According to LDA, the (110) surface of Pt5Au4 in I4/mmm (12.0 Å film) (remark: doubtful: it includes the strain energy of another functional's geometry) has a surface energy of 2.09 J/m².
According to HSE06, ErTiSi in P4/nmm, No. 129 has a calculated band gap of 0.00 eV.
At the PBEsol level, the (001) surface plane of Mg$_{4}$Co in C2/c, No. 15 (3.9 Å film) shows a net moment of 0.20 μB per atom.
At the r2SCAN level, an aluminum substitutional on tin (Al$_{\mathrm{Sn}}$) (site 1 of 3) in Sn$_{3}$Ge$_{5}$ in Pmm2, No. 25 (1 in 12) shows a lattice constant a of 4.181 Å, a lattice constant b of 8.491 Å, a lattice constant c of 6.055 Å, a mean distance from the doped site to its 4 nearest neighbours of 2.492 Å and a change in volume per atom of -1.477 %.